Simulation summary

- δ-Al₃Pd₂, (0001)-oriented single crystal, current in the (0001) plane at 90° to [11-20], completely diffuse boundary scattering at the surfaces: r2SCAN + a Boltzmann size-effect model (remark: not checked against measurements; its bulk resistivity comes from a calculation that missed its lab check) thin-film resistivity at 295 K (5 nm thick) 16.3 μΩ cm, thin-film resistivity at 295 K (10 nm thick) 11.2 μΩ cm, thin-film resistivity at 295 K (20 nm thick) 8.38 μΩ cm